First-principles data

| Compound | Symmetry | Theory | Density of states N(E) averaged over approximately EF ± 0.2 eV [states/eV per atom] |
|---|---|---|---|
| La2Ni2Ga | P4/mbm | r2SCAN+rVV10 | 0.653 |